Simulation summary

- Co₃Si (Pm-3m): PBEsol density of states within about 0.2 eV of the Fermi level 1.376 states/eV per atom, mean Fermi velocity 1.929 10⁵ m/s, spin polarisation near the Fermi level -33.88 %, largest spin moment on one atom 0.371 μB
- (100)-oriented MoFePtNi surface (I-4m2), 3.6 Å film: BEEF-vdW density of states within about 0.2 eV of the Fermi level 1.156 states/eV per atom, spin polarisation near the Fermi level -18.18 %, largest spin moment on one atom 2.862 μB
- (100)-oriented B11 TiAu surface, 6.6 Å film: MS-B86bl density of states within about 0.2 eV of the Fermi level 1.045 states/eV per atom
- PdAu2Zn6 (C2/m), (001) surface, 7.8 Å film: mBEEF density of states within about 0.2 eV of the Fermi level 0.289 states/eV per atom
- (001)-oriented MgV₅Ru₆ surface (Immm), 6.3 Å film: HSE06 density of states within about 0.2 eV of the Fermi level 0.700 states/eV per atom
- Sn2Se3 (R-3m): r2SCAN density of states within about 0.2 eV of the Fermi level 0.339 states/eV per atom
- (111)-oriented L12 PtNi₃ surface, 6.2 Å film: r2SCAN density of states within about 0.2 eV of the Fermi level 0.938 states/eV per atom, spin polarisation near the Fermi level -81.16 %, largest spin moment on one atom 1.021 μB, orbital moment of the most magnetic element 0.038 μB
- Mg2YCu2Ge2 (R-3m): HSE06 density of states within about 0.2 eV of the Fermi level 0.179 states/eV per atom